First-principles data

compound, space group, system, functional, remark, highest Γ-point phonon frequency [cm-1]
SrPd2In, No. 194, +0.5% axial strain in the [11-20] direction, DFT-r2SCAN, without LO-TO splitting, 184
half-Heusler ZrRhBi, -, -, DFT-PBEsol, without LO-TO splitting, 196
V3Ir5, No. 38, -, DFT-r2SCAN, without LO-TO splitting, 284
SrCuGa, No. 194, -, DFT-HSE06, without LO-TO splitting, 166
V2WB6, R-3m, -, DFT-HSE06, without LO-TO splitting, 936
Mg3N2, No. 194, -, HSE12, without LO-TO splitting, 706
CuBiW2O8, P1, -0.5% biaxial strain in the (001) plane, DFT-PBEsol, without LO-TO splitting, 875
2H-NbSe2, -, -, GFN1-xTB (tight binding), without LO-TO splitting, 268
Hg3Se2Te, C2, -, PET-OMat-S+D3(BJ) (machine-learned potential), without LO-TO splitting, 209
MgHfN2, R-3m, -, DFT-r2SCAN, without LO-TO splitting, 661
TaWGeSi3, No. 99, -, DFT-PBEsol, without LO-TO splitting, 387
CaCd2Zn2Te5, No. 160, +1.5% axial strain in the [0001] direction, DFT-PBEsol, without LO-TO splitting, 227
Mg2ZnSSe2, P3m1, on the lattice of Cd2ZnSSe2, PET-MAD-S 1.6 (machine-learned potential), without LO-TO splitting, 354
PdCd2, No. 164, -, vdW-DF3-opt2, without LO-TO splitting, 172
ZrZnAl2, No. 123, -, DFT-r2SCAN, without LO-TO splitting, 334
NiAlGe, No. 129, -, SG4, without LO-TO splitting, 360
Pd4SnBi, No. 216, -, PET-MAD-S 1.6 (machine-learned potential), without LO-TO splitting, 278
Hf2CuPdAl2, No. 12, -, DFT-r2SCAN, without LO-TO splitting, 442
Mo2Cr3Fe, No. 166, -3% axial strain in the [11-20] direction, DFT-HSE06, without LO-TO splitting, 364
SrCa2SiCl2, No. 71, at the lattice parameters of SrPb2SiCl2, rVV10, without LO-TO splitting, 277
KNaOsO4, No. 82, -, optPBE-vdW, without LO-TO splitting, 847
Mn2Fe2PdPt, No. 10, -, DFT-PBEsol, not the ground state; without LO-TO splitting, 302
Mg2BiSbO6, R-3, -, SevenNet-0 (machine-learned potential), without LO-TO splitting, 657
B2 CoAl, No. 221, "+3% (111) biaxial strain, out-of-plane dimension fixed", DFT-r2SCAN, without LO-TO splitting, 341
Mo2WSi6, C222, -, DFT-PBEsol, without LO-TO splitting, 421
Ta2Fe2Ir3Rh, No. 69, -, DFT-HSE06, without LO-TO splitting, 256
In5Ga2P5As2, No. 160, "biaxial ε_∥ = -0.75%, (0001) plane", DFT-HSE06, without LO-TO splitting, 374
WMoSiGe3, Cm, -0.5% uniaxial strain along [100], MACE-MPA-0 (machine-learned potential), without LO-TO splitting, 308
Sr4CdHgAs4, No. 8, "biaxial ε_∥ = -1%, (001) plane", DFT-r2SCAN, without LO-TO splitting, 185
Ti2Ag2Cu2InAl, No. 115, -, DFT-PBEsol, without LO-TO splitting, 280
MgTiNi4, No. 216, -, DFT-PBEsol, without LO-TO splitting, 400
Zr2PdAu3, No. 99, -, DFT-PBEsol, without LO-TO splitting, 214